Q: What does DD-r2SCAN give for the complex formed by aluminum at the germanium position and nitrogen at the oxygen position (Al_Ge–N_O) in hexagonal germanium dioxide (energetically preferred configuration in each charge state) (remark: depends on the cell's size; its two charges lie on unlike sites or axes; not checked against measurements)?
A: The pressure coefficient of ε(+1/0) − E_V is 80 meV/GPa and the d(E_C − E_T)/dp, +1/0 level is -33 meV/GPa.

Q: What does HSE give for Ti on Al's site in rhombohedral LaAlO3 (R-3c) (in its lowest form at each charge) (remark: rough, as the host's stress is far from linear; not checked against measurements)?
A: The pressure coefficient of ε(+1/0) − E_V is 22 meV/GPa and the d(E_C − E_T)/dp, +1/0 level is -31 meV/GPa.